Computed values

1. hydrogen-passivated Ge(100)-2×1 surface with a single H on every dimer atom, Xe atom (no bond to the surface) of reacted XeF2 (split into Xe (with no bond to the surface) and 2 × F (on Ge)), areal coverage of 0.78 per square nanometer: r²SCAN ΔSCF on r²SCAN+rVV10 geometries (remark: not checked against measurements; other products may be lower) Xe 3d5/2 binding energy shift relative to Xe bonded to 2 F in gas-phase XeF$_2$ -4.57 eV, initial-state term of ΔE$_B$(Xe 3d5/2) relative to Xe attached to 2 F in XeF$_2$ gas -3.24 eV, final-state contribution to the Xe 3d5/2 core-level shift relative to Xe bonded to 2 F in gas-phase XeF$_2$ -1.33 eV
2. bare anatase TiO2(101), Xe atom (no bond to the surface) of reacted XeF2 (split into Xe (with no bond to the surface) and 2 × F (on Ti)), coverage 0.86 per nm²: r²SCAN ΔSCF on r²SCAN+rVV10 geometries (remark: not checked against measurements; other products may be lower) Xe 3d5/2 binding energy shift relative to Xe bonded to 2 F in gas-phase XeF$_2$ -4.81 eV, initial-state term of ΔE$_B$(Xe 3d5/2) relative to Xe attached to 2 F in XeF$_2$ gas -3.93 eV, final-state contribution to the Xe 3d5/2 core-level shift relative to Xe bonded to 2 F in gas-phase XeF$_2$ -0.88 eV
3. bare GaN(10$\bar{1}$0) surface, Xe atom (bonded to 2 F) of intact adsorbed XeF2, areal coverage of 1.01 per square nanometer: PBEsol ΔSCF on r²SCAN+rVV10 geometries (remark: not checked against measurements; at best metastable, as a reacted form is lower; less sure, as electrons probably drifted into a level that the hole pulls down) Xe 3d5/2 binding energy shift relative to Xe bonded to 2 F in gas-phase XeF$_2$ -3.96 eV